{"formula": "Nb7O8 (010) surface", "sg": "Cmmm", "case": "sites: 1", "xc": "RPA, on RPBE's structures", "hydrogen adsorption energy in the random phase approximation [eV]": 0.43}
{"formula": "Ti2GeSi3 (001) surface", "sg": "Pmmn", "xc": "r2SCAN", "adsorption energy of intact H2O (r²SCAN) [eV]": -0.76}
{"formula": "BeMg15O16", "sg": "P42/nmc", "xc": "r2SCAN0", "average volume per atom [Å^3/atom]": 13}
{"formula": "VCu2NaO4", "sg": "C2/c", "xc": "HSE06", "calculated VBM–CBM gap [eV]": 2.4}
{"formula": "Sn3CdAg2Se2S6 (11-23) surface", "sg": "R-3m", "xc": "r2SCAN+rVV10", "surface energy γ [J m-2]": 0.6}
{"formula": "Ni4GeSi3", "sg": "Pm", "xc": "r2SCAN", "net spin moment [Bohr magnetons per atom]": 0.0}
{"formula": "Ca3In4Ga2As6", "sg": "C2/m", "xc": "r2SCAN", "formation enthalpy [eV per atom]": -0.8}
{"formula": "Ti4Ge3Sb5", "sg": "P-42m", "case": "(100) surface", "xc": "r2SCAN", "surface energy γ [J m-2]": 1.0}
{"formula": "Zn4Mg4P12ON24", "sg": "R3m", "xc": "HSE06", "calculated direct band gap [eV]": 3.90}
{"formula": "Ba2Pd9Hg", "sg": "P-6m2", "case": "(21-30) surface", "xc": "r2SCAN+rVV10", "surface energy γ [J m-2]": 1.4}
{"formula": "Ge3Mo2O12", "sg": "C2/c", "xc": "r2SCAN+rVV10", "net spin moment [Bohr magnetons per atom]": 0.0}
{"formula": "Sn2LiTe3 (01-12) surface", "sg": "P-3m1", "xc": "r2SCAN+rVV10", "work function Φ [eV]": 4.7}